Calculated properties

Formula  Space group  Functional  Result
Ba3CrSb2O9  No. 164  r²SCAN+U  size of the spin moment per chromium atom with spin-orbit interaction included 2.71 Bohr magnetons; spin contribution to the total magnetic moment with SOC 3.54 μB per formula unit
Rb2KSbBr6  No. 14  r²SCAN+rVV10  mean Bader atomic volume of rubidium 29.5 Å^3; mean Bader atomic volume of potassium 21.1 Å^3; mean Bader atomic volume of antimony 20.2 Å^3; mean Bader atomic volume of bromine 43.5 Å^3
AgAu2Zn  No. 71  r2SCAN  Au–Zn nearest-neighbor distance 2.66 Å; Ag–Zn nearest-neighbor distance 2.83 Å
Ag2CuMgF6  No. 14  HSE06  maximum absolute local magnetic moment on Cu (atomic-sphere integration) 0.84 Bohr magnetons